Computed values

formula & case & functional & remark & ground-state QTAIM charge of Ru [e] & final-state partial charge on Ru from Bader analysis, including the charge of the core hole [e] \\
\hline
pristine Ru(0001) & surface Ru atom (bonded to 9 Ru, and to Br of the adsorbate; level with the adsorbate-free surface's top heavy atom; one of 3 alike) beside intact adsorbed SiBr4, at a coverage of 0.99/nm² & r2SCAN on r2SCAN+rVV10 geometries & at best metastable, as a reacted form is lower & 0.00 & -0.27 \\